BNi$_2$Rh in #63 by DFT-r2SCAN → volume 10 Å³ per atom
Nd3CuGa3 in C2/m by DFT-r2SCAN → volume 24 Å³ per atom
Ga$_2$O$_4$Si in #173, treated as non-magnetic by DFT-r2SCAN → volume 15 Å³ per atom
Ga$_5$Ru$_6$W in #65 by DFT-r2SCAN → volume 14 Å³ per atom
MoRe$_2$Se$_4$ in #1 by r²SCAN+rVV10 → volume 21 Å³ per atom
Y2BiO in P4/nmm by r²SCAN+rVV10 → volume 22 Å³ per atom
Al$_3$BaCu$_2$ in #191 by r²SCAN+rVV10 → volume 19 Å³ per atom
CrIn$_3$O$_6$ in #148 by r²SCAN+U+rVV10 → volume 12 Å³ per atom
Co$_4$Ge$_6$Mn in #121 by DFT-r2SCAN → volume 14 Å³ per atom
Sr$_3$P$_2$ (strontium phosphide) in #12 by r²SCAN+rVV10 → volume 32 Å³ per atom
Cd$_8$Ga$_7$P$_8$S$_8$Sc in #1 by r²SCANh → volume 23 Å³ per atom
AgCu$_8$ in #139 by DFT-r2SCAN → volume 12 Å³ per atom